- diamond-cubic germanium, carbon-vacancy complex (V_Ge–C_Ge), at the measured lattice, charge -1, spin 1/2, about Cs symmetry, nucleus: Ge with 4 Ge at 2.44 to 2.45 Å, 6.43 Å from the atom with the most spin: hybrid DFT (HSE06) (remark: sensitive to the k-mesh; the isotropic part lacks core polarization) ⁷³Ge hyperfine principal value A1 (ordered by increasing magnitude) -1.50 MHz, ⁷³Ge hyperfine principal value A2 (ordered by magnitude) -1.53 MHz, ⁷³Ge principal hyperfine coupling constant (largest in magnitude) -3.35 MHz
- bare (111)-oriented aluminum surface, Cl atom (bonded to Ta; Cl-Ta 2.37 Å) of intact adsorbed TaCl5, 0.91 nm⁻² coverage: RPBE ΔSCF on r2SCAN+rVV10 geometries (remark: its lab check passed, but had no case like this; a charge-transfer final state, so the main line may lie higher) Cl 2p3/2 BE (vs. EF, one-point calibration to experiment) 197.50 eV
- non-crystalline In–Ga–Zn oxide with [In]:[Ga]:[Zn] = 2:3:1, Ga atom (neighbours O at 1.82, 1.86 and 1.87 Å; nearest metal Zn at 2.97 Å; 1.9 Å from the defect) with the most spin in its sphere at an O vacancy holding one H (charge 0; as H on metal; the missing O was bonded to 1 In, 2 Ga and 1 Zn; nearest metals Ga at 1.9 Å, Zn at 2.1 Å, Ga at 2.5 Å, In at 2.7 Å and Ga at 3.3 Å): HSE06 on r2SCAN geometries (remark: a learned potential made the glass; it may ionize in a larger cell; this form is never the stable one in HSE06) atomic s spin population ρs in the PAW sphere 0.083 electrons, p-orbital spin population in the atom's PAW sphere 0.070 electrons, atomic d spin population ρd within the PAW radius 0.016 electrons
- phosphosilicate glass with one P to eight Si (modelled as Si32P4O74), reaction P=O + HCl → P(Cl)-OH of one molecule with one P=O bond, at one 1.45 Å bond picked for a low transition state and for a low product, with the attacked P bonded to 4 O, and the double bond's O to 1 P: r2SCAN+rVV10 (remark: the glass is a bond-switching model; rough, as the saddle's unstable mode wasn't resolved; a higher saddle may lie on the way) ZPE correction to the barrier measured from the separated reactants (free gas and empty glass) 0.12 eV
- reactant complex (RC) of the protolysis W(NH₂)Cl₅(g) + NH₃(g) → W(NH₂)₂Cl₄(g) + HCl(g), multiplicity: singlet: ωB97M-V//ωB97X-D3(BJ) (remark: not checked against measurements) enthalpy relative to the separated reactants at 298 K -63.1 kJ mol⁻¹
- bare (101̄0)-oriented β-Si₃N₄ surface, surface Si atom (bonded to 3 N, and to Cl of the adsorbate; 0.4 Å above the adsorbate-free surface's top heavy atom) beside reacted SiH2Cl2 (split into ClH2Si (on N) and Cl (on Si)), 0.76 nm⁻² coverage: r2SCAN ΔSCF on r2SCAN+rVV10 geometries (remark: its lab check passed, but had no case like this; other products may be lower) binding energy Eb of the silicon 2p3/2 level with respect to the vacuum level of the surface without adsorbates (calibrated to one measured line) 108.10 eV, silicon 2p3/2 core-electron binding energy shift (ΔCEBE) from the same level in the substrate 0.71 eV, Si 2p3/2 XPS shift due to initial-state effects, measured from the substrate's own peak 0.60 eV, final-state relaxation term in BE(Si 2p3/2) − BE(substrate Si 2p3/2) 0.11 eV
- Ir(111) with no preadsorbed species, band of the umbrella of CH3 bonded to C (mixed with the antisymmetric deformation of CH3 bonded to C; one mode per cell) at the reacting site after the step Pt(MeCp)Me3 → Pt(MeCp)Me2* + Me*, computational cell 1.0 nm² in area: r2SCAN+rVV10 (remark: such values missed their lab check in r2SCAN+rVV10; other bonds also changed, which the equation doesn't show; the product may have lower forms) harmonic vibrational frequency 1360 1/cm, harmonic vibrational frequency upon H-to-D isotopic substitution 1011 1/cm
- hydroxylated α-cristobalite SiO₂(101) (single silanols, 4.9 OH/nm²), band of the O-H stretch of weakly hydrogen-bonded OH bonded to Si (the 2nd highest in wavenumber of 3 such; one mode per cell) at the reacting site after the step Zr-O-H* + HfCl4 → Zr-O-HfCl3* + HCl (earlier: ZrCl4 binds at O-H and loses Cl as HCl, then H2O replaces the grafted group's Cl with OH, releasing HCl (three times)), computational cell 1.6 nm² in area: rev-vdW-DF2 (remark: such values missed their lab check in r2SCAN+rVV10; the product may have lower forms) harmonic vibrational frequency 3547 1/cm
- clean (1̄11) face of ZrO₂ in the monoclinic phase, N atom (bonded to 2 C and Zr, and to Zr of the surface; one of 2 alike) of intact adsorbed Zr(NEtMe)4, 0.75 nm⁻² coverage: r2SCAN ΔSCF on r2SCAN+rVV10 geometries (remark: not checked against measurements) N 1s CLS vs. N bonded to 2 C and Zr in gaseous tetrakis(ethylmethylamido)zirconium(IV) -0.15 eV, initial-state part of the N 1s shift (relative to N bonded to 2 C and Zr in gaseous Zr(NEtMe)4) 0.87 eV, final-state (screening) part of the N 1s shift (relative to N bonded to 2 C and Zr in gaseous Zr(NEtMe)4) -1.02 eV
- Nb substituting for Mo next to P substituting for S in free-standing single-layer 2H-MoS₂: hybrid DFT (HSE06) (remark: such sites, shapes and spins missed their lab check) nearest-neighbor P–Mo distance in charge state 0 2.35 Å, net Bader charge of P in the 0 charge state -0.46 e, total spin moment, charge state -1 1 μ_B, nearest-neighbor Nb–S distance in charge state -1 2.44 Å, net Bader charge of Nb in the -1 charge state 1.65 e, nearest-neighbor P–Mo distance in charge state -1 2.38 Å
- the reactant complex of the gas-phase abstraction Al(CH3)3 + O → Al(CH2)(CH3)2 + OH, triplet: PBE0-D3(BJ)//ωB97X-D3(BJ) (remark: not checked against measurements) enthalpy relative to the separated reactants at 298 K -163.0 kJ mol⁻¹
- a free-standing (110) film of 8 cation layers cut from monoclinic (P21/c) Hf0.5Zr0.5O2, Hf and Zr in alternate planes, with 1 × (O added as a peroxide) on each face per 38 Å² cell: r2SCAN+rVV10 (remark: not checked against measurements) cation interlayer relaxation Δd_7,8 vs. bulk (counted from the higher-E_vac surface) -17.9 %
- polar o-ZrO₂ co-doped on the cation sublattice with Ba (3.12%) and Mo (3.12%), σ = 0, Zr₃₀BaMoO₆₄ SQS (one configuration), monodomain, direction 1 = longest axis, direction 3 = +P defined from the fluorite structure: DFT-LDA (remark: not checked against measurements) e33 piezoelectric coefficient -2.16 C m⁻², e31 piezoelectric coefficient -1.94 C m⁻², e32 piezoelectric coefficient -1.77 C m⁻², e15 piezoelectric coefficient -0.20 C m⁻², e24 piezoelectric coefficient 0.90 C m⁻²
- amorphous gallium-zinc oxide (1:2 Ga:Zn), O atom (bonded to 1 Ga and 3 Zn at 1.90 to 2.30 Å) (the higher in coupling of 2 such), defect-free quenched configuration #5: LAK on r2SCAN geometries (remark: such values missed their lab check; a learned potential made the glass) ¹⁷O quadrupole coupling constant (C_Q) 4.66 MHz
- Ti (P63/mmc), P trapped at a vacancy: PBEsol on rescaled r2SCAN geometries (remark: not checked against measurements) log10 of the vacancy-to-host-atom ratio at which half of the phosphorus is trapped at 100 °C -44.4, log10 of the vacancy-to-host-atom ratio at which half of the phosphorus is trapped at 400 °C -24.9, log10 of the vacancy-to-host-atom ratio at which half of the phosphorus is trapped at 800 °C -15.9
- bare (111)-oriented palladium surface, reacted InMe3 (split into CH3In (on Pd) and 2 × CH3 (on Pd)), 0.95 nm⁻² coverage: r2SCAN on r2SCAN+rVV10 geometries (remark: other products may be lower) Φ (with adsorbate) 4.47 eV
- reaction Rh(CH2CHCHCH2)(Cp)* → Rh(Cp)* + CH2CHCHCH2* on Rh(111) precovered with 1.9 (Cp) per nm², slab area 1.57 × 10⁻¹⁴ cm² per cell: RPBE//rev-vdW-DF2 (remark: the barrier may be too high, as the path starts above the reactants' lowest state; DFT didn't follow the whole path) apparent activation energy relative to the gas-phase reactant 2.91 eV
- amorphous In-Zn oxide (In:Zn = 1:3), In atom (bonded to 6 O; 3.99 Å from the defect) at an O vacancy holding two H (charge 0; as two H on metals; the missing O was bonded to 3 In and 1 Zn; nearest metals In at 1.7 Å, Zn at 2.3 Å, In at 2.4 Å, In at 2.7 Å and In at 3.6 Å): HSE06 on r2SCAN geometries (remark: such values missed their lab check, which had only other elements; a learned potential made the glass) ¹¹⁵In quadrupolar coupling constant C_Q -179 MHz
- rutile-type TiO₂ with 1 substitutional Al on the Ti sublattice and 1 interstitial H per 8-formula-unit cell, (101) film strained to lattice-match RuO₂, minimum-energy configuration among those sampled, P1 space group, ideal rutile coordinate system: DFT (PBEsol) (remark: not checked against measurements; for one orientation of the dopants; the film keeps a shear from its dopants' order; undoped rutile TiO2 comes out much too soft; includes local shifts around the defects) ionic polarisation (point-charge model, formal valences) 9.3 μC/cm2
- Sn_i in amorphous Ru₈₀P₂₀, relaxed from the largest voids, site-averaged: DFT (r2SCAN) (remark: a learned potential made the glass) atoms-in-molecules (AIM) charge on Sn at the saddle of the easiest diffusion jump 0.66 e, Bader volume of Sn at the transition state of the easiest hop 15.8 Å³, magnetic moment of Sn at the saddle point of the jump with the lowest migration barrier 0 μ_B, shortest interatomic distance to Sn at the saddle point of the minimum-barrier jump 2.55 Å
- bare (110)-oriented tantalum surface, ordered monolayer of the amine C18H39N (R-NH2 → RNH2*, R = octadecyl), 4.35 molecules/nm², 1 per cell: optB88-vdW on rev-vdW-DF2 geometries (remark: not checked against measurements; noisy by about 0.05 eV) surface work function prior to functionalisation 4.99 eV
- monoclinic hafnium oxide (P2₁/c), tin–barium defect pair (Sn_Hf–Ba_Hf), charge -1, spin 1/2, about C1 symmetry, nucleus: Hf with 7 O at 1.98 to 2.34 Å, 2.23 Å from the atom with the most spin: r2SCAN on HSE06 geometries (remark: the isotropic part lacks core polarization) isotropic hyperfine coupling constant of ¹⁷⁷Hf -18.9 MHz, ¹⁷⁷Hf anisotropic hyperfine parameter b (A∥ = a + 2b) -0.60 MHz
- inward C diffusion at the FM Co(0001) surface, 2.1 C atoms/nm², from the lowest-energy site within 2.15 Å below the surface to the lowest-energy site at a depth of 2.15–4.3 Å: RPBE + harmonic transition-state theory on rescaled rev-vdW-DF2 geometries and vibrations (remark: the same calculation in rev-vdW-DF2 missed its lab check; a lower route may have been missed) log10 k (k in s⁻¹) at 200 °C -5.0, log10 k (k in s⁻¹) at 300 °C -1.9, log10 k (k in s⁻¹) at 400 °C 0.4
- amorphous indium-gallium oxide (1:5 In:Ga), O atom (bonded to 3 Ga; 2.57 Å from the defect) at an O vacancy with two H 4.0 and 5.8 Å away (charge +2; as one H on metal and a hydroxyl; the missing O was bonded to 3 Ga; the metals nearest to the vacant site are Ga at 2.1 Å, Ga at 2.2 Å, Ga at 2.6 Å, Ga at 2.8 Å and Ga at 3.0 Å): HSE06 on r2SCAN geometries (remark: such values missed their lab check; a learned potential made the glass; includes a lasting rearrangement of the glass) ¹⁷O quadrupole coupling constant (C_Q) 5.42 MHz
- formation of Al* and I* from AlI* on a NiAl(100) slab with Al termination: harmonic transition-state theory on RPBE//rev-vdW-DF2 log10 kf(200 °C) in s⁻¹ 6.5, log10 kf(300 °C) in s⁻¹ 7.5, log10 kf(400 °C) in s⁻¹ 8.2, log10(k_rev/s⁻¹) at 300 °C, per site at unit coverages 6.0, reactive sticking coefficient at 300 °C (log10) 0.0
- an O vacancy near the interface of amorphous HfO2 on amorphous Al2O3, 0.9 Å into the amorphous Al2O3 from interface 1, at a site bonded to 2 Al + 1 Hf: TASK (remark: one site in one model; a lower structure may be missing; the same calculation in HSE06 missed its lab check) U_eff = E(q+1) + E(q−1) − 2E(q) at q = +1 -0.60 eV
- an extra Mo atom in amorphous MgSiO3, charge +2, mean over cells' lowest sites: DFT (r2SCAN) (remark: this method missed its lab check; a learned potential made the glass) nearest-neighbor distance of Mo 2.08 Å
- amorphous In-Ga-Zn oxide (In:Ga:Zn = 5:1:6), Zn atom (bonded to 4 O at 1.93 to 1.99 Å), defect-free, quenched sample 6: r2SCAN with semicore states (remark: such values missed their lab check; a learned potential made the glass) ⁶⁷Zn quadrupole coupling constant (C_Q) 26.8 MHz
- fcc Cu symmetric tilt Σ5 (310)/[001] GB with La solute, 0.81 nm² per solute atom: RPBE (remark: only its sign in r2SCAN was checked against measurements) ΔW_sep per solute atom (Rice-Wang), solute at the most stable site of either fracture surface, negative for embrittlement -0.42 eV
- gaseous GaCl(OH)2, name: chlorodihydroxogallium: G0W0@ωB97X-D3(BJ)//ωB97X-D3(BJ) (remark: not checked against measurements) IE of occupied level 8, numbered from the top with degenerate levels merged 18.1 eV, IE of occupied level 9, numbered from the top with degenerate levels merged 25.2 eV, IE of occupied level 10, numbered from the top with degenerate levels merged 27.6 eV, IE of occupied level 11, numbered from the top with degenerate levels merged 27.7 eV, IE of occupied level 12, numbered from the top with degenerate levels merged 31.3 eV
- regular Ga-O bond near the interface of amorphous SiO₂ on β-Ga₂O₃(2̄01), 0.0 Å into the β-Ga2O3 from interface 1, total charge 0, reaction: Ga-O + H2O → Ga-OH + H-O: HSE06 + transition-state theory with a kT/h prefactor (remark: one path at one site in one model; the bonds that change differ from those named; not checked against measurements) log10 of the zero-point-energy-corrected forward reaction frequency in Hz (s⁻¹) at 125 °C 8.8, log10 of the zero-point-energy-corrected forward reaction frequency in Hz (s⁻¹) at 400 °C 10.7, log10 of the reverse-reaction rate per second with zero-point vibrational energy correction, 125 °C 2.7, log10 of the reverse-reaction rate per second with zero-point vibrational energy correction, 400 °C 7.1
- In₂SeTe (GaSe structure) bilayer, AbbA BccB, layers ordered Se-In-In-Te then Te-In-In-Se going up, site order: bottom to top, uppercase = anion: DFT-LDA (remark: not checked against measurements) vdW gap d_vdW (atomic plane to atomic plane) 3.136 Å, electrostatic potential offset between vacuum plateaus (top minus bottom) -46.0 mV, wavenumber of the rigid-layer shear mode 13.8 1/cm, rigid-layer breathing mode frequency 23.0 1/cm, average electrostatic potential at the top-layer atoms relative to the bottom-layer atoms -47.0 mV